Hg3ZrTe2Br6 (P-3m1) was studied in r²SCAN+rVV10, where its magnetization M equals 0.00 μB/atom.

Within r²SCAN+rVV10, SrCo₂SiP (I4mm, #107) (remark: the magnetic order is undecided) is found to have a magnetization M of 0.00 μB/atom.

Within r²SCAN, In₃Te₂Se (C2/m, #12) is found to have a magnetization M of 0.00 μB/atom.

Within optB86b-vdW, AgMgInI6 (R3) is found to have a magnetization M of 0.00 μB/atom.

Within r²SCAN+rVV10, Na₃AuPo₂ (R-3c, #167) is found to have a magnetization M of 0.00 μB/atom.

Within r²SCAN, Cs₂OsO₄F₂ (Cmc2₁, #36) is found to have a magnetization M of 0.00 μB/atom.

Within r²SCAN, K₂PdI₄ (P4/mmm, #123) is found to have a magnetization M of 0.00 μB/atom.

Ag₂Nb₄O₁₁ (Cmm2, #35) was studied in HSE, where its magnetization M equals 0.00 μB/atom.

HoCuAgIn (P4/nmm, #129) was studied in r²SCAN (remark: 4f moments left out), where its magnetization M equals 0.00 μB/atom.

Within r²SCAN, ZnTa₂O₆ (R3, #146) is found to have a magnetization M of 0.00 μB/atom.

Within r²SCAN, LiBeBO3 (P-1) is found to have a magnetization M of 0.00 μB/atom.

alpha-V₂O₅ (Pmmn, #59) was studied in r²SCAN, where its magnetization M equals 0.00 μB/atom.

Within r²SCAN+rVV10, Cs₆HgSe₄ (P6₃mc, #186) is found to have a magnetization M of 0.00 μB/atom.

NaAgTe (P63mc) was studied in r²SCAN+rVV10, where its magnetization M equals 0.00 μB/atom.

Within r²SCAN, Na₂Sm₃O(BO₃)₃ (P1, #1) (remark: 4f moments left out) is found to have a magnetization M of 0.00 μB/atom.

Within r²SCAN, LiB3 (I4/mcm) is found to have a magnetization M of 0.00 μB/atom.

Li5OsIrSi3 (R3m) was studied in r²SCAN, where its magnetization M equals 0.00 μB/atom.

Within GGA-PBEsol, ScRh₆Ir (Fm-3m, #225) is found to have a magnetization M of 0.00 μB/atom.

Within r²SCAN, Ta₃SnH₂ (R32, #155) is found to have a magnetization M of 0.00 μB/atom.

Within r²SCAN+rVV10, Sr4N2Te (P2/m) is found to have a magnetization M of 0.00 μB/atom.

Mg2Zn3Si4P9 (C2) was studied in r²SCAN, where its magnetization M equals 0.00 μB/atom.

Within r²SCAN+rVV10, Ba3La9AsSe15 (R3) is found to have a magnetization M of 0.00 μB/atom.

AcB2C2 (I4/mcm) was studied in r²SCAN, where its magnetization M equals 0.00 μB/atom.

WTe₂ (P-6m2, #187) was studied in optB86b-vdW, where its magnetization M equals 0.00 μB/atom.

Within r²SCAN, Ca₃TlO (Pm-3m, #221) is found to have a magnetization M of 0.10 μB/atom.

Within r²SCAN+rVV10, NbNCl2 (Imm2) is found to have a magnetization M of 0.00 μB/atom.

Within HSE, NaZn2ScO4 (R3m) is found to have a magnetization M of 0.00 μB/atom.

Within r²SCAN, Pb₅Hg₂Pd₄Se₅ (P4/mmm, #123) is found to have a magnetization M of 0.00 μB/atom.

TiMnCoPd (F-43m, #216) was studied in r²SCAN, where its magnetization M equals 1.46 μB/atom.

CaSiHF7 (Cm) was studied in r²SCAN+rVV10, where its magnetization M equals 0.00 μB/atom.

Within r²SCAN+U, Rb2NiF5 (P4/mmm) is found to have a magnetization M of 0.00 μB/atom.

Within r²SCAN, Li₂Nb₃Si₄ (Amm2, #38) is found to have a magnetization M of 0.00 μB/atom.